Calculated properties

| formula | space group | system | method | result |
|---|---|---|---|---|
| Zn5S3SeTe | Imm2 | - | GGA-PBEsol | frequency of the lowest Γ-point optical mode (negative values denote imaginary frequencies) 42.71 cm^-1 |
| orthorhombic VWN2 | Pmm2, #25 | W-site Sb (Sb_W), substitution level 1/8 | GGA-PBEsol | ΔE_sub 4.46 eV |
| trigonal Mg3ICl5 | P31m, #157 | - | r²SCAN | effective mass of electrons 0.37 m_0 |
| HfZrAs2Br2 | P2/m | sheet, 1 layer | PBE+D3(BJ) | workfunction 4.86 eV |